Within MACE-MPA-0 (machine-learned potential), SrPtPb (space group P-6m2) is found to have a bulk modulus B0 of 46 GPa.
MnFeCoNi (space group R3m) was studied in MEAM (force field), where its bulk modulus B0 equals 180 GPa.
MnFe8Ni3 (space group Pmmm) (cell parameters taken from MnFe8Pd3) was studied in SevenNet-0 (machine-learned potential), where its bulk modulus B0 equals 96 GPa.
InAl4PSb4 (space group I-4) (at 1 GPa) was studied in DFT (r2SCAN), where its bulk modulus B0 equals 63 GPa.
Within DFT (PBEsol), In4AlP2Sb3 (space group Imm2) (cell parameters taken from In4AlAs2Sb3) is found to have a bulk modulus B0 of 43 GPa.
LaCu3Al2 (space group P6/mmm) was studied in hybrid DFT (HSE06), where its bulk modulus B0 equals 88 GPa.
Gd3In5O12 (space group Ia-3d) was studied in DFT (PBEsol), where its bulk modulus B0 equals 137 GPa.
InAlPSb (space group P3m1) (cell parameters taken from InGaPSb) was studied in SevenNet-0 (machine-learned potential), where its bulk modulus B0 equals 53 GPa.